formula & symmetry & system & functional & result \\
\hline
Na$_2$PdF$_3$Br & Amm2, #38 & - & AM05 & average volume per atom 16.9 Å³ per atom \\
InGa2Se2 & Cm & on the lattice of InGa2Te2 & SG4 & density of states N(E) averaged over approximately E$_F$ ± 0.2 eV 0.308 states/eV per atom \\